Simulation summary

HSE06 gives Cu2InGaSe4 (I-4) a calculated smallest direct gap of 1.097 eV.

DD-r2SCANH predicts that GeBiTe2Se (C2) (+0.5% biaxial strain in the (001) plane) has a calculated smallest direct gap of 0.795 eV.